{"formula": "rubidium lithium vanadium sulfide Rb₂LiVS₄", "sg": "Fddd", "case": "temperature: 300 K", "xc": "r2SCAN+rVV10", "phonon frequency at 50% of cumulative κ_lat (grain size 100 nm) [cm-1]": 54, "phonon frequency at 90% of cumulative κ_lat (grain size 100 nm) [cm-1]": 447}